First-principles data

orthorhombic ordered Sn₀.₂Si₀.₈ in Imm2, #44 was studied in r²SCAN+rVV10 (remark: doubtful: it includes the strain energy of another functional's geometry), where its E_f equals 0.10 eV/atom. Within PBEsol, a neutral Ag-on-Sn antisite in Ag4SnSe5 in I4/m (40-atom cell, from the pure elements) is found to have a ΔE_f of 1.15 eV. A neutral Zn antisite on the Ti site (site 1 of 3) in orthorhombic Ti₅Ru₆Zn in Immm, #71 (24-atom cell, from the pure elements) was studied in r²SCAN+SOC (remark: doubtful: it includes the strain energy of another functional's geometry), where its ΔE_f equals 1.74 eV. Within HSE06, monoclinic ordered ZnS₀.₇₅Te₀.₂₅ in Cm, #8 is found to have a computed largest energy gap near the Fermi level of 1.853 eV and a computed E_gap (HOMO-LUMO) of 1.853 eV. Within r2SCAN, Te substituting for S (site 1 of 2) in triclinic GaPO₂S₂ in P1, #1 (1 in 12) (remark: doubtful: the cell isn't fully relaxed) is found to have a substitutional energy of 1.20 eV. Within PBEsol, monoclinic B₃PAsSb in Cm, #8 is found to have an electron band mass of 0.29 m0. A neutral B-site vacancy in tetragonal Nb₂FeB₂ in P4/mbm, #127 (30-atom cell, from the pure elements) was studied in MACE-MPA-0 (machine-learned potential), where its ΔE_f equals 2.35 eV. Within PET-MAD-S 1.6 (machine-learned potential), tetragonal Mg₅Ni in P4/mmm, #123 is found to have an average volume per atom of 19.5 A^3/atom. Within PBEsol, the (100) surface of Sr5CaZn6 in Cmmm (8.0 Å film) is found to have a work function φ of 2.81 eV. Within PBEsol, Cd substituting for In in a sheet of In₂Si₂P₃Br₃ (16.7% Cd) (remark: doubtful) is found to have a work function φ of 5.79 eV. Within r2SCAN, hexagonal Ni₇Cu₂(101̄0) surface in P6̄2m, #189 (11.7 Å film) is found to have a specific surface energy of 1.91 J/m2. Within optB86b-vdW, orthorhombic ordered Hf₀.₅Ti₁.₅VSi₂Ge in Pmm2, #25 is found to have a mean density of states in a window of roughly ±0.4 eV centred on E_F of 0.681 states/eV per atom. Within r2SCAN, Mo substituting for Pt in tetragonal PtS in P4₂/mmc, #131 (1 in 16) (remark: doubtful: the cell's symmetry or starting geometry may have kept it from a lower structure) is found to have a net spin magnetisation per cell of 0.041 μB and a highest spin magnetic moment among all atomic sites of 0.036 μB. orthorhombic Cu₂CdSiS₂Se₂(110) surface in Fmm2, #42 (11.1 Å film) was studied in PBEsol, where its electron affinity equals 4.96 eV. Within HSE06, a neutral Fr vacancy in FrAt in Pm-3m (32-atom cell) is found to have a computed largest energy gap near the Fermi level of 3.436 eV and a computed E_gap (HOMO-LUMO) of 0.000 eV. cubic V₂MoCr(110) surface in Fm3̄m, #225 (6.3 Å film) was studied in PBEsol, where its work function φ equals 4.84 eV.